DFT results

We ran HSE06 hybrid DFT on intermetallic MgSr (space group Pm-3m) and found that its bulk modulus is 20 GPa.